| crystal | system | theory | remark | nuclear quadrupole coupling constant C_Q of ¹⁷O [MHz] |
|---|---|---|---|---|
| underdense amorphous InGaZnO4 of density 4.75 g/cm³ | O atom (bonded to 1 In, 1 Ga and 1 Zn; 3.58 Å from the defect) at interstitial H (charge +1; as a hydroxyl; nearest metals In at 2.6 Å, In at 2.6 Å, Ga at 2.8 Å, Zn at 3.4 Å and In at 3.5 Å) | LAK on r²SCAN geometries | such values missed their lab check; a learned potential made the glass | 5.51 |